Calculated properties

Compound, Case, Method, Remark, Result
"SiH2Cl2* → SiHCl2* + H* on Br-precovered, Si-terminated NbSi2(10-12) (6.5 Br/nm²)", lateral cell area: 1.53 nm², optB88-vdW//rev-vdW-DF2, "the same calculation in rev-vdW-DF2 missed its lab check on clean surfaces' barriers; the surface itself rearranges; an adsorbed state may be short-lived; the layer rearranges into a higher form than its reference, and a lower one may exist", activation barrier from the adsorbed reactant 1.34 eV
the reaction CH3CH2I* → C2H5* + I* on Mo(110) precovered with 10.7 CO per nm², 1.12 nm² cell, r²SCAN+rVV10//rev-vdW-DF2, the same calculation in rev-vdW-DF2 missed its lab check on clean surfaces' barriers, "activation barrier from the adsorbed reactant 1.07 eV; reverse activation barrier from the separately adsorbed products 2.52 eV; energy of the transition state relative to the gas-phase reactant 0.41 eV; energy of the transition state less that on the clean surface, both relative to the gas 1.72 eV"
HCOO* dissociation to HCO* + O* at the (111) surface of platinum, -, RPBE//rev-vdW-DF2, -, activation barrier from the adsorbed reactant 1.79 eV
reaction cyclo[CCCHCHCHCH]* → cyclo[CCCCHCHCH]* + H* on Si-terminated tetragonal WSi2(112) precovered with 14.5 Si per nm², lateral cell area: 1.24 nm², RPBE//rev-vdW-DF2, "the surface itself rearranges; an adsorbed state may be short-lived; the barrier may be far too high, as the path may not begin at the reactant's lowest pose; the search may have missed a lower arrangement of the layer", activation barrier from the adsorbed reactant 2.51 eV
Al(N(CH3)2)Cl* → Al(N(CH3)2)* + Cl* on Al-terminated NiAl(100), -, r²SCAN+rVV10//rev-vdW-DF2, the same calculation in rev-vdW-DF2 missed its lab check, activation barrier from the adsorbed reactant 0.58 eV
splitting of chemisorbed COH into adsorbed CO and a hydrogen adatom on Al-terminated Ni2Al3(10-11), -, optB88-vdW//rev-vdW-DF2, the same calculation in rev-vdW-DF2 missed its lab check, activation barrier from the adsorbed reactant 1.31 eV
reaction Ru(dmbd)(CO)3* → Ru(CH3C(CH)C(CH2)CH3)(CO)3* + H* on Ru(10-15) precovered with 5.9 O per nm², "1.69 nm² cell, dmbd: 2,3-dimethylbutadiene", r²SCAN+rVV10//rev-vdW-DF2, the same calculation in rev-vdW-DF2 missed its lab check on clean surfaces' barriers; the search may have missed a lower arrangement of the layer, activation barrier from the adsorbed reactant 1.34 eV; energy of the transition state relative to the gas-phase reactant -2.51 eV
H loss from adsorbed cyclopentadienyl to give cyclo[CCHCHCHCH]* and H* on Ir(100), -, r²SCAN+rVV10//rev-vdW-DF2, the same calculation in rev-vdW-DF2 missed its lab check, activation barrier from the adsorbed reactant 1.31 eV
the reaction cyclo[C(CC)CHCHCHCH]* → cyclo[C(CC)CCHCHCH]* + H* on Al/Ru-terminated RuAl(110), -, optB88-vdW//rev-vdW-DF2, the same calculation in rev-vdW-DF2 missed its lab check, activation barrier from the adsorbed reactant 0.63 eV
the reaction Al(N(CH3)2)(Cp)* → Al(N(CH3)2)* + (Cp)* on Al/Cu-terminated θ-CuAl2(101), -, RPBE//rev-vdW-DF2, -, activation barrier from the adsorbed reactant 0.56 eV
HfF4(a) → HfF3(a) + F(a) on HfN(100)-Hf/N, -, r²SCAN+rVV10//rev-vdW-DF2, the same calculation in rev-vdW-DF2 missed its lab check, activation barrier from the adsorbed reactant 1.29 eV; energy of the transition state relative to the gas-phase reactant -2.70 eV
reaction Pt(CH3)2(CO)2* → Pt(CH3)2(CO)* + CO* on Si-terminated PtSi(011) (axes b < a < c) precovered with 3.8 N(CH3)2 per nm², lateral cell area: 1.58 nm², rev-vdW-DF2, this method missed its lab check on clean surfaces' barriers, "activation barrier from the adsorbed reactant 0.50 eV; energy of the transition state relative to the gas-phase reactant -0.23 eV; energy of the transition state less that on the clean surface, both relative to the gas 0.59 eV"
the reaction CH2CH* → C2H2* + H* on Si/Ti-terminated C54-TiSi2(131) (axes a < b < c), -, optB88-vdW//rev-vdW-DF2, the same calculation in rev-vdW-DF2 missed its lab check, activation barrier from the adsorbed reactant 0.73 eV
reaction Co(acac)3* → Co(CH3C(O)CHC(CH2)O)(acac)2* + H* on Co/Si-terminated CoSi(100) precovered with 5.1 Cl per nm², "1.56 nm² cell, acac: acetylacetonate", r²SCAN+rVV10//rev-vdW-DF2, the same calculation in rev-vdW-DF2 missed its lab check on clean surfaces' barriers; the energy of spin polarization is rev-vdW-DF2's; the slab's lower magnetic state isn't used, activation barrier from the adsorbed reactant 1.52 eV; energy of the transition state relative to the gas-phase reactant 0.78 eV
the reaction Si2H6* → 2 SiH3* on Ni-terminated δ-Ni2Si(100) (axes b < a < c) precovered with 13.4 Si per nm², 1.05 nm² cell, optB88-vdW//rev-vdW-DF2, the same calculation in rev-vdW-DF2 missed its lab check on clean surfaces' barriers, activation barrier from the adsorbed reactant 1.31 eV; energy of the transition state relative to the gas-phase reactant 0.78 eV
CoH(PF3)4(a) → CoH(PF3)3(a) + PF3(a) on Si-terminated CoSi2(111) with 2.7 adsorbed N(CH3)2 per nm², lateral cell area: 1.49 nm², rev-vdW-DF2, this method missed its lab check on clean surfaces' barriers, "activation barrier from the adsorbed reactant 1.35 eV; energy of the transition state relative to the gas-phase reactant 0.54 eV; energy of the transition state less that on the clean surface, both relative to the gas -0.55 eV"